First-principles data

transition-state theory on r2SCAN+rVV10 gives the reaction O-H* + Ge2H6 → O-GeH2(GeH3)* + H2 on dried amorphous SiO2 surface exposing strained Si sites (free OH density 1.4 nm⁻²) (supercell area 1.45 nm², p_gas = 10 Pa) (remark: this method missed its lab check on sticking probabilities; one patch of a glass that a learned potential made; the slab has a lower form; with estimated vibrations) a log10 of the site-normalised net rate (s⁻¹) at 150 °C, parallel reactions not considered of -18.6, a log10 of the site-normalised net rate (s⁻¹) at 250 °C, parallel reactions not considered of -15.2, a log10 of the site-normalised net rate (s⁻¹) at 350 °C, parallel reactions not considered of -12.9 and a log10 of the site-normalised net rate (s⁻¹) at 450 °C, parallel reactions not considered of -11.2.

r²SCAN predicts that an O atom (neighbours Zn at 1.96 Å (which has 4 O), Zn at 2.02 Å (4 O), Zn at 2.09 Å (4 O), In at 2.20 Å (6 O)) in amorphous InGaZnO4 (cooled at 3 K/ps) (defect-free, quenched sample 7) (remark: not checked against measurements; a learned potential made the glass) has an O 1s binding energy shift without final-state effects, relative to the O average in the defect-free film of 0.17 eV.